Simulation summary

When wurtzite AlN with Sr on 4.17% of the cation sites and Zr on 4.17% of the cation sites (stress-free, one quasi-random Al44Sr2Zr2N48 cell, single domain) is calculated with LDA (remark: not checked against measurements), the elastic constant C11 is 345 GPa, the elastic constant C12 is 142 GPa, the elastic constant C13 is 119 GPa, the elastic constant C33 is 317 GPa and the elastic constant C44 is 101 GPa. When ferroelectric orthorhombic (Pca2_1) Hf₀.₇₅Zr₀.₂₅O₂ with 1.56% uncompensated oxygen vacancies (per O site) (unstressed, one Hf₂₄Zr₈O₆₃ special quasi-random structure, single-domain, long axis labelled 1, positive 3 along the polarization relative to the fluorite parent phase) is calculated with LDA (remark: not checked against measurements), the elastic constant C11 is 418 GPa, the elastic constant C22 is 404 GPa, the elastic constant C33 is 376 GPa, the elastic constant C23 is 135 GPa, the elastic constant C13 is 132 GPa and the elastic constant C12 is 171 GPa. When polar orthorhombic (Pca21) HfO2 with Y on 6.25% of the cation sites and compensating vacancies on 1.56% of the O sites ((111) film at -1% biaxial strain, one quasi-random Hf30Y2O63 cell, single domain, axis 1 the long one and 3 along the polarization as counted from fluorite) is calculated with LDA (remark: not checked against measurements), the elastic constant C11 is 427 GPa, the elastic constant C22 is 407 GPa, the elastic constant C33 is 397 GPa, the elastic constant C23 is 143 GPa, the elastic constant C13 is 146 GPa and the elastic constant C12 is 182 GPa. We ran HSE06 on Gd–Si co-doped polar o-phase ZrO₂ (Pca2_1) with Gd on 12.5% and Si on 6.25% of cation sites, compensated by vacancies on 3.12% of O sites (unstressed, one Zr₂₆Gd₄Si₂O₆₂ special quasi-random structure, single-domain, long axis labelled 1, positive 3 along the polarization relative to the fluorite parent phase) (remark: not checked against measurements; the polar phase is strongly distorted) and found that its elastic constant C11 is 277 GPa, its elastic constant C22 is 352 GPa, its elastic constant C33 is 337 GPa, its elastic constant C23 is 110 GPa, its elastic constant C13 is 85 GPa and its elastic constant C12 is 106 GPa. We ran LDA on wurtzite GaN with Mg on 33.3% of the cation sites and Nb on 16.7% of the cation sites (stress-free, one quasi-random Ga24Mg16Nb8N48 cell, single domain) (remark: not checked against measurements) and found that its elastic constant C11 is 259 GPa, its elastic constant C12 is 125 GPa, its elastic constant C13 is 104 GPa, its elastic constant C33 is 191 GPa and its elastic constant C44 is 70 GPa. When Y–Ti co-doped polar o-phase HfO₂ (Pca2_1) with Y on 6.25% and Ti on 3.12% of cation sites, compensated by vacancies on 1.56% of O sites (unstressed, one Hf₂₉Y₂TiO₆₃ special quasi-random structure, single-domain, long axis labelled 1, positive 3 along the polarization relative to the fluorite parent phase) is calculated with HSE06 (remark: not checked against measurements), the elastic constant C11 is 330 GPa, the elastic constant C22 is 395 GPa, the elastic constant C33 is 399 GPa, the elastic constant C23 is 124 GPa, the elastic constant C13 is 93 GPa and the elastic constant C12 is 125 GPa. When GaN (wurtzite), Zn content 16.7% and Hf content 16.7% of cation sites (σ = 0, monodomain, single SQS configuration, Ga₃₂Zn₈Hf₈N₄₈) is calculated with HSE06 (remark: not checked against measurements), the elastic constant C11 is 299 GPa, the elastic constant C12 is 133 GPa, the elastic constant C13 is 112 GPa, the elastic constant C33 is 270 GPa and the elastic constant C44 is 81 GPa. When the wurtzite polymorph of Al₀.₇₅Sc₀.₂₅N with P substituting for 4.17 of every 100 anions (σ = 0, monodomain, single SQS configuration, Al₃₆Sc₁₂P₂N₄₆) is calculated with LDA (remark: not checked against measurements), the elastic constant C11 is 313 GPa, the elastic constant C12 is 151 GPa, the elastic constant C13 is 125 GPa, the elastic constant C33 is 247 GPa and the elastic constant C44 is 95 GPa.